Relaxed structures from a DFT study of Cd on B's site at the As core of the 90° Shockley partial in BAs (F-43m)

They can include metastable forms and reference structures, such as a clean host or a free molecule. Learned potentials proposed many of the starting structures, and made any amorphous part.

The defect in the dipole's cell (As288B287Cd, charge -1), relaxed in r2SCAN:
576
Lattice="16.5858 -16.6472 0.0114 18.557 16.6472 -0.0169 0 0 13.5337" pbc="T T T"
As 17.333 -14.206 0.032
B 19.243 -13.5 0.029
As 13.296 -11.425 0.017
As 19.153 -11.432 0.019
B 15.246 -10.732 0.019
B 21.067 -10.718 0.012
As 9.287 -8.662 0.008
As 15.206 -8.65 0.015
As 21.03 -8.671 0.009
B 17.161 -7.969 0.014
As 17.173 -5.894 0.015
B 24.899 -5.34 0.005
B 7.255 -5.166 0.009
B 13.265 -5.168 0.009
B 19.132 -5.215 0.012
As 24.893 -3.329 0.002
As 30.613 -3.198 0.015
As 7.187 -3.076 0.005
As 13.34 -3.084 0.011
As 19.205 -3.142 0.016
B 21.167 -2.468 0.013
B 3.211 -2.429 0.03
B 15.353 -2.414 0.013
As 21.341 -0.389 0.029
As 32.31 -0.363 0.026
As 15.571 -0.341 0.026
B 17.556 0.348 0.014
B 23.318 0.255 0.041
As 23.761 2.332 0.009
As 17.797 2.421 0.014
As 29.996 2.414 0.02
As 6.493 2.485 0.009
As 12.066 2.551 0.024
B 19.79 3.112 0.014
B 31.942 3.14 0.009
B 14.002 3.177 0.01
As 14.078 5.227 0.006
As 19.895 5.188 0.009
B 16.022 5.903 0.006
B 21.881 5.869 0.01
B 27.858 5.87 -0.006
As 16.051 7.964 0.005
As 21.909 7.958 0.006
B 12.184 8.648 0.005
B 17.993 8.66 0.004
B 23.876 8.658 0.003
As 12.167 10.695 0.008
As 17.972 10.732 0.005
As 23.857 10.754 0.002
B 14.089 11.394 -0.001
B 19.911 11.432 0.005
As 19.833 13.508 0.009
B 15.921 14.191 0.008
As 2.994 -0.338 0.076
B 30.329 0.325 0.053
B 0.999 0.355 0.052
B 6.742 0.392 0.082
B 11.604 0.569 0.299
B 9.952 0.564 0.995
As 9.33 2.538 1.527
B 10.281 -5.118 1.649
As 10.302 -3.003 1.592
B 7.364 5.959 1.643
As 14.41 -14.206 1.718
B 16.336 -13.5 1.72
As 16.239 -11.428 1.712
As 22.041 -11.405 1.695
B 12.295 -10.719 1.708
B 18.173 -10.738 1.71
As 18.131 -8.67 1.706
As 23.929 -8.66 1.677
As 12.26 -8.633 1.699
B 8.294 -7.955 1.705
B 20.069 -7.982 1.702
B 25.874 -8.012 1.692
B 14.226 -7.946 1.708
As 25.861 -5.986 1.697
As 14.235 -5.861 1.709
As 20.075 -5.925 1.703
As 8.29 -5.832 1.695
B 22.016 -5.263 1.696
B 16.213 -5.19 1.709
B 27.762 -5.243 1.7
As 22.066 -3.212 1.701
As 27.721 -3.163 1.702
As 4.24 -3.102 1.721
As 16.288 -3.113 1.714
B 24.002 -2.586 1.701
B 29.655 -2.519 1.704
B 6.197 -2.364 1.732
B 12.385 -2.351 1.685
B 18.272 -2.431 1.71
As 24.178 -0.554 1.703
As 29.423 -0.485 1.706
As 18.45 -0.355 1.719
Cd 26.841 0.14 1.7
B 20.429 0.333 1.71
B 14.693 0.364 1.73
B 33.232 0.354 1.709
As 14.902 2.439 1.704
As 20.743 2.401 1.704
As 3.642 2.451 1.713
As 26.916 2.59 1.698
B 16.865 3.124 1.705
B 22.791 3.063 1.701
B 28.949 3.14 1.698
B 5.52 3.189 1.692
B 11.18 3.304 1.685
As 16.968 5.197 1.698
As 22.868 5.158 1.697
As 28.894 5.214 1.693
As 11.206 5.307 1.689
B 24.87 5.831 1.695
B 13.142 5.937 1.692
B 18.931 5.889 1.698
As 13.156 7.975 1.691
As 18.966 7.966 1.696
As 24.882 7.955 1.692
B 15.086 8.662 1.694
B 20.925 8.661 1.696
As 15.064 10.719 1.693
As 20.908 10.745 1.697
B 16.986 11.425 1.694
B 22.861 11.458 1.695
As 16.908 13.495 1.695
B 18.823 14.202 1.697
As 18.616 16.294 1.707
As 12.728 -0.283 1.77
B 3.965 0.374 1.779
As 6.033 -0.267 1.874
As 9.847 -0.237 3.031
B 8.352 3.273 3.25
B 9.403 -2.296 3.293
As 8.333 5.293 3.312
As 17.332 -14.205 3.413
B 19.243 -13.496 3.412
As 13.297 -11.428 3.4
As 19.152 -11.431 3.402
B 15.247 -10.734 3.403
B 21.071 -10.73 3.394
As 9.285 -8.662 3.399
As 15.208 -8.654 3.399
As 21.033 -8.678 3.392
B 17.162 -7.97 3.398
B 22.964 -7.999 3.377
B 11.258 -7.936 3.387
As 22.958 -5.964 3.388
As 17.175 -5.896 3.398
As 11.258 -5.823 3.372
B 24.9 -5.342 3.39
B 13.253 -5.153 3.401
B 19.133 -5.214 3.396
B 7.307 -5.106 3.397
As 24.893 -3.33 3.4
As 30.615 -3.196 3.394
As 13.307 -3.06 3.412
As 19.208 -3.142 3.397
As 7.295 -2.971 3.395
B 21.169 -2.468 3.392
B 3.192 -2.433 3.405
B 15.335 -2.407 3.411
As 21.344 -0.389 3.385
As 32.314 -0.362 3.393
As 2.966 -0.342 3.425
B 23.32 0.255 3.365
B 30.331 0.325 3.358
B 0.986 0.355 3.408
B 11.791 0.395 3.446
B 17.542 0.351 3.427
As 23.762 2.332 3.393
As 17.797 2.423 3.399
As 29.996 2.413 3.379
As 12.029 2.48 3.373
As 6.472 2.553 3.397
B 25.874 3.043 3.422
B 13.979 3.14 3.391
B 19.791 3.114 3.392
B 31.943 3.138 3.389
As 14.066 5.206 3.383
As 19.898 5.192 3.389
As 25.854 5.153 3.425
B 16.014 5.891 3.388
B 21.886 5.875 3.385
B 27.858 5.869 3.391
B 10.253 5.964 3.373
As 10.25 7.986 3.38
As 16.046 7.957 3.384
As 21.917 7.969 3.384
B 12.186 8.655 3.373
B 17.988 8.655 3.387
B 23.892 8.676 3.382
As 12.169 10.699 3.372
As 17.967 10.728 3.385
As 23.885 10.787 3.381
B 14.091 11.396 3.386
B 19.904 11.428 3.386
As 19.823 13.504 3.386
B 15.923 14.192 3.383
B 26.778 -2.607 3.517
As 15.542 -0.334 3.451
B 6.926 0.559 3.698
As 26.405 -0.655 4.032
B 8.57 0.555 4.406
As 9.191 2.518 4.928
As 10.289 -3.001 5.044
As 24.162 -0.598 5.006
B 7.372 5.945 5.03
As 14.403 -14.212 5.103
B 16.333 -13.505 5.105
As 16.238 -11.432 5.097
As 22.039 -11.396 5.093
B 12.291 -10.738 5.091
B 18.172 -10.739 5.095
As 18.131 -8.67 5.091
As 23.934 -8.665 5.064
As 12.256 -8.645 5.081
B 8.291 -7.954 5.09
B 14.224 -7.955 5.089
B 20.07 -7.983 5.085
B 25.872 -8.002 5.082
As 25.869 -5.977 5.088
As 14.237 -5.869 5.087
As 20.075 -5.925 5.087
As 8.289 -5.836 5.087
B 22.015 -5.263 5.081
B 27.811 -5.336 5.099
B 16.216 -5.194 5.09
B 10.274 -5.118 5.069
As 27.799 -3.318 5.118
As 22.053 -3.217 5.089
As 4.22 -3.121 5.087
As 16.299 -3.118 5.093
B 23.982 -2.615 5.083
B 29.65 -2.506 5.083
B 6.155 -2.368 5.085
B 18.284 -2.43 5.091
B 12.336 -2.345 5.125
As 18.488 -0.356 5.1
As 29.501 -0.404 5.068
B 20.468 0.337 5.085
B 33.231 0.349 5.091
B 3.846 0.369 5.128
As 14.887 2.439 5.094
As 20.744 2.409 5.08
As 27.008 2.363 5.121
As 3.639 2.457 5.093
B 16.862 3.12 5.089
B 22.775 3.08 5.066
B 28.975 3.102 5.092
B 5.523 3.208 5.094
B 11.13 3.174 5.059
As 11.178 5.232 5.06
As 16.966 5.195 5.082
As 22.86 5.173 5.076
As 28.89 5.189 5.08
B 13.122 5.9 5.068
B 18.931 5.884 5.081
B 24.851 5.881 5.086
As 13.145 7.951 5.064
As 18.965 7.962 5.078
As 24.871 7.979 5.081
B 15.082 8.642 5.073
B 20.924 8.654 5.077
As 15.065 10.699 5.07
As 20.903 10.737 5.076
B 16.986 11.42 5.075
B 22.853 11.445 5.073
As 16.913 13.493 5.074
B 18.83 14.201 5.08
As 18.634 16.294 5.093
As 5.798 -0.287 5.176
As 12.496 -0.258 5.247
B 14.577 0.371 5.155
B 27.574 0.328 5.276
As 8.674 -0.267 6.41
B 9.132 -2.326 6.668
As 23.756 2.364 6.742
B 8.348 3.251 6.662
As 8.324 5.276 6.717
B 10.251 5.939 6.75
As 17.337 -14.205 6.798
B 19.246 -13.498 6.796
As 13.292 -11.44 6.786
As 19.157 -11.428 6.787
B 15.243 -10.737 6.789
B 21.072 -10.711 6.78
As 9.284 -8.671 6.781
As 15.205 -8.655 6.783
As 21.039 -8.66 6.777
B 11.258 -7.956 6.769
B 17.162 -7.968 6.783
B 22.974 -7.979 6.76
As 17.176 -5.892 6.784
As 22.979 -5.935 6.769
As 11.27 -5.85 6.752
B 24.923 -5.287 6.779
B 7.253 -5.164 6.777
B 13.263 -5.171 6.778
B 19.138 -5.208 6.781
As 24.951 -3.246 6.783
As 30.637 -3.214 6.764
As 7.186 -3.075 6.772
As 13.34 -3.086 6.78
As 19.215 -3.133 6.786
B 26.891 -2.622 6.803
B 21.182 -2.457 6.779
B 3.211 -2.429 6.794
B 15.353 -2.414 6.783
As 21.41 -0.382 6.755
As 32.33 -0.375 6.795
As 2.995 -0.339 6.842
As 15.579 -0.341 6.8
B 17.572 0.348 6.789
B 23.432 0.295 6.753
B 30.363 0.299 6.781
B 1.003 0.354 6.816
B 6.741 0.391 6.849
As 17.803 2.421 6.781
As 30.002 2.376 6.787
As 6.493 2.484 6.776
As 12.066 2.551 6.791
B 25.832 3.032 6.751
B 19.798 3.109 6.778
B 31.945 3.127 6.785
B 14.002 3.177 6.775
As 25.851 5.147 6.758
As 14.078 5.227 6.768
As 19.896 5.187 6.775
B 16.022 5.903 6.771
B 21.881 5.866 6.772
B 27.847 5.852 6.766
As 10.252 7.967 6.755
As 16.052 7.964 6.768
As 21.908 7.957 6.771
B 12.198 8.613 6.763
B 17.993 8.66 6.769
B 23.873 8.665 6.772
As 12.192 10.64 6.764
As 17.972 10.731 6.768
As 23.854 10.758 6.769
B 14.1 11.376 6.759
B 19.911 11.431 6.769
As 19.833 13.507 6.773
B 15.937 14.181 6.769
As 27.155 -0.611 6.981
B 11.604 0.568 7.065
B 9.951 0.563 7.761
As 9.33 2.536 8.294
As 23.931 -8.66 8.444
B 10.279 -5.119 8.416
As 10.302 -3.003 8.358
B 7.364 5.958 8.41
As 14.421 -14.213 8.485
B 16.344 -13.5 8.486
As 16.243 -11.428 8.479
As 22.043 -11.404 8.462
B 12.263 -10.779 8.475
B 18.178 -10.732 8.476
As 12.238 -8.667 8.466
As 18.139 -8.661 8.473
B 8.292 -7.954 8.471
B 14.213 -7.966 8.475
B 20.08 -7.967 8.469
B 25.872 -8.015 8.459
As 25.869 -5.988 8.464
As 14.228 -5.872 8.476
As 20.094 -5.903 8.47
As 8.289 -5.831 8.462
B 27.811 -5.37 8.468
B 16.21 -5.194 8.476
B 22.043 -5.225 8.463
As 27.818 -3.364 8.468
As 22.11 -3.158 8.468
As 4.237 -3.101 8.488
As 16.29 -3.114 8.481
B 29.7 -2.589 8.471
B 24.065 -2.499 8.468
B 6.195 -2.364 8.499
B 12.384 -2.351 8.452
B 18.278 -2.43 8.477
As 29.458 -0.556 8.474
As 18.495 -0.357 8.486
As 24.257 -0.424 8.469
As 12.729 -0.282 8.537
B 20.513 0.334 8.477
B 26.174 0.287 8.467
B 33.246 0.347 8.476
B 3.965 0.373 8.546
B 14.694 0.366 8.497
As 26.742 2.319 8.465
As 14.903 2.442 8.471
As 20.759 2.405 8.47
As 3.644 2.451 8.48
B 28.886 2.976 8.465
B 16.869 3.125 8.472
B 22.797 3.065 8.468
B 5.52 3.189 8.459
B 11.181 3.301 8.451
As 28.835 5.12 8.46
As 16.968 5.198 8.465
As 22.868 5.162 8.464
As 11.208 5.302 8.456
B 24.864 5.847 8.462
B 13.147 5.925 8.459
B 18.931 5.888 8.465
As 13.165 7.956 8.458
As 18.965 7.965 8.463
As 24.877 7.965 8.459
B 15.091 8.655 8.46
B 20.924 8.659 8.462
As 15.072 10.711 8.46
As 20.906 10.745 8.464
B 16.992 11.419 8.461
B 22.858 11.462 8.462
As 16.916 13.487 8.462
B 18.827 14.199 8.464
As 18.625 16.292 8.474
As 6.032 -0.267 8.641
As 9.846 -0.237 9.797
As 27.161 -0.61 9.952
B 8.352 3.27 10.016
B 22.975 -7.981 10.141
As 11.256 -5.828 10.136
B 24.923 -5.289 10.15
B 26.892 -2.621 10.133
B 9.403 -2.296 10.059
As 30.003 2.375 10.146
As 12.029 2.48 10.14
B 31.946 3.125 10.147
As 8.333 5.29 10.078
B 10.253 5.958 10.139
As 10.253 7.979 10.145
B 12.2 8.619 10.149
B 23.889 8.684 10.147
As 12.194 10.643 10.15
As 23.882 10.792 10.147
As 17.337 -14.204 10.18
B 19.246 -13.493 10.179
As 13.292 -11.443 10.165
As 19.156 -11.427 10.168
B 15.244 -10.739 10.167
B 21.076 -10.723 10.16
As 9.283 -8.672 10.159
As 15.206 -8.658 10.164
As 21.041 -8.666 10.157
B 17.163 -7.97 10.163
B 11.252 -7.945 10.152
As 17.178 -5.894 10.163
As 22.979 -5.936 10.151
B 13.251 -5.156 10.167
B 19.139 -5.207 10.161
B 7.306 -5.104 10.163
As 24.952 -3.245 10.152
As 30.639 -3.213 10.179
As 13.306 -3.061 10.177
As 19.218 -3.134 10.161
As 7.294 -2.97 10.161
B 21.184 -2.457 10.16
B 3.192 -2.433 10.174
B 15.335 -2.407 10.175
As 21.413 -0.383 10.192
As 32.334 -0.374 10.158
As 2.968 -0.342 10.194
As 15.55 -0.334 10.212
B 23.434 0.295 10.188
B 30.366 0.298 10.164
B 0.989 0.355 10.178
B 11.79 0.396 10.211
B 17.558 0.351 10.186
As 17.803 2.423 10.165
As 23.756 2.364 10.193
As 6.471 2.552 10.164
B 25.833 3.031 10.18
B 13.979 3.141 10.16
B 19.8 3.111 10.162
As 25.851 5.146 10.166
As 14.066 5.206 10.155
As 19.899 5.191 10.156
B 16.015 5.891 10.157
B 21.886 5.872 10.156
B 27.847 5.852 10.152
As 16.046 7.957 10.155
As 21.916 7.968 10.152
B 17.989 8.654 10.156
As 17.967 10.727 10.156
B 14.102 11.378 10.16
B 19.904 11.427 10.155
As 19.822 13.503 10.156
B 15.94 14.182 10.156
B 6.925 0.558 10.465
B 8.57 0.554 11.173
B 27.573 0.328 11.66
As 9.191 2.518 11.696
As 23.934 -8.665 11.827
As 12.256 -8.645 11.844
B 20.07 -7.983 11.85
B 25.872 -8.002 11.84
As 25.869 -5.976 11.842
As 8.289 -5.836 11.85
B 22.015 -5.263 11.845
B 27.811 -5.335 11.837
B 10.274 -5.118 11.833
As 27.799 -3.317 11.82
As 22.053 -3.217 11.847
As 10.289 -3.001 11.809
As 27.008 2.363 11.811
B 28.975 3.102 11.838
B 11.13 3.174 11.827
As 11.178 5.232 11.828
As 16.966 5.195 11.85
As 28.89 5.189 11.839
B 7.372 5.945 11.794
B 13.122 5.9 11.846
B 18.931 5.884 11.849
B 24.851 5.88 11.837
As 13.145 7.951 11.848
As 18.965 7.962 11.846
As 24.871 7.979 11.837
B 15.082 8.642 11.848
B 20.924 8.654 11.846
As 15.065 10.699 11.85
As 20.903 10.737 11.844
B 16.986 11.42 11.849
B 22.853 11.445 11.842
As 14.404 -14.212 11.868
B 16.334 -13.505 11.869
As 16.238 -11.432 11.862
As 22.039 -11.396 11.859
B 12.291 -10.738 11.853
B 18.173 -10.739 11.859
As 18.131 -8.67 11.855
B 8.29 -7.954 11.85
B 14.224 -7.955 11.853
As 14.237 -5.869 11.851
As 20.075 -5.925 11.851
B 16.216 -5.194 11.854
As 4.22 -3.121 11.856
As 16.299 -3.118 11.856
B 23.982 -2.616 11.853
B 29.651 -2.506 11.858
B 6.155 -2.368 11.852
B 18.284 -2.43 11.854
B 12.336 -2.345 11.89
As 24.161 -0.598 11.934
As 18.488 -0.356 11.863
As 29.5 -0.404 11.875
As 5.798 -0.287 11.944
B 20.468 0.337 11.861
B 33.231 0.349 11.868
B 3.846 0.37 11.896
B 14.576 0.371 11.916
As 14.887 2.439 11.86
As 20.744 2.409 11.859
As 3.639 2.457 11.861
B 16.862 3.12 11.854
B 22.775 3.079 11.868
B 5.524 3.208 11.86
As 22.86 5.173 11.852
As 16.913 13.493 11.853
B 18.83 14.201 11.853
As 18.634 16.294 11.863
As 12.496 -0.258 12.011
As 26.403 -0.654 12.903
As 8.675 -0.267 13.177
B 26.778 -2.605 13.42
B 9.133 -2.327 13.434
B 8.349 3.253 13.429
B 22.963 -7.996 13.523
B 11.263 -7.948 13.533
As 22.958 -5.963 13.532
As 11.272 -5.845 13.516
B 25.873 3.043 13.508
As 25.854 5.154 13.499
As 8.324 5.279 13.483
B 10.251 5.944 13.515
As 10.249 7.975 13.52
